Al4 In1 Sb5 in Imm2, No. 44, (001) in-plane biaxial strain of +3% by r2SCAN meta-GGA (remark: doubtful) -> static relative permittivity 13